Calculated properties

formula  space group  case  theory  remark  theoretical band gap E_g [eV]  experiment
Ag1 O2 Pd1(001) slab  P2/m, monoclinic  14.0 Å thin film  PBEsol+DMFT  -  0.00  -
Co2P2O7  C2/m  (110) surface, 15.0 Å film  HSE06 hybrid DFT  doubtful: two programs disagree under PBEsol  4.43  -
Sb2 Se3  P2₁/m, monoclinic  -  HISS  -  0.71  Sb2 Se3 (Pnma): band gap = 1.18 eV (298 K)
Al4 As2 Ga1 Sb3(100) slab  I-4m2, tetragonal  6.3 Å thin film  DFT-LDA  -  0.00  -
Ag3 W5(100) slab  Immm, orthorhombic  8.3 Å thin film  r2SCAN+SOC  -  0.00  -
rock-salt LaAs  -  -  r2SCAN meta-GGA  doubtful: the gap is so narrow that the bands may be crossed or inverted  0.07  -
As1 Co1 Nb4  P4/mcc, tetragonal  -  vdW-DF-C09  -  0.00  -
Au1 O3 Ra2(010) slab  Immm, orthorhombic  8.9 Å thin film  HSE06 hybrid DFT  -  2.60  -